Simulation summary

| formula | case | theory | remark | IR intensity per cell with the field normal to the surface [km/mol] |
|---|---|---|---|---|
| amorphous SiO2 with 4.1 OH per nm² | band of the skeletal bend at N bonded to two C and Hf (mixed with the skeletal bend at Hf bonded to two N and two O; one mode per cell) at the reacting site before the step (O)2Hf(NEtMe)2* + H2O → (O)2Hf(NEtMe)(OH)* + HNEtMe (earlier: Hf(NEtMe)4 binds at O-H and loses NEtMe as HNEtMe, then the grafted group loses NEtMe as HNEtMe to another O-H), 1.5 nm² cell | PBEsol | not checked against measurements; one small patch, and a learned potential made the glass | 7.6 |